DFT results

At the r2SCAN+rVV10 level, perovskite SrHfO3 with 1 N and 1 F both substituting for O per 8 formula units (lowest-energy config. found, stress σ = 0, s.g. P1) (remark: not checked against measurements) shows a share of N in the valence band edge of 0.48, a share of O in the valence band edge of 0.36, a share of Hf in the valence band edge of 0.09, a share of Sr in the valence band edge of 0.06, a share of Hf in the conduction band edge of 0.83 and a share of Sr in the conduction band edge of 0.11.
According to r2SCAN+rVV10, anatase TiO2:Sb,N (2 Sb replacing Ti, 2 N replacing O, 8-formula-unit cell) (lowest-energy config. found, stress = 0, s.g. Pmm2) (remark: not checked against measurements) has a share of N in the valence band edge of 0.60, a share of O in the valence band edge of 0.32 and a share of Ti in the conduction band edge of 0.98.